Simulation summary

| Crystal | Space group | Case | Theory | Remark | ⁹¹Zr anisotropic hyperfine coupling constant b (A∥ = a + 2b) [MHz] |
|---|---|---|---|---|---|
| HfZrO₄ (HZO) | Pc, monoclinic | La–W defect pair (La_Hf–W_Hf), polar orthorhombic phase, Hf and Zr in alternate (001) planes, charge -2, spin 3/2, about C1 symmetry, nucleus: Zr with 7 O at 2.08 to 2.22 Å, 3.43 Å from the atom with the most spin | r²SCAN on HSE06 geometries | hardly checked against measurements for such a metal; the isotropic part lacks core polarization; in a test radical the isotropic part was over 25% off the all-electron value | -0.32 |
| m-zirconia | - | Ge–Ge defect pair (Ge_Zr–Ge_Zr), charge +1, spin 1/2, about Ci symmetry, nucleus: Zr with 7 O at 2.02 to 2.72 Å, 2.72 Å from the atom with the most spin, mean of 2 alike | r²SCAN on HSE06 geometries | the isotropic part lacks core polarization; in a test radical the isotropic part was over 25% off the all-electron value | -0.21 |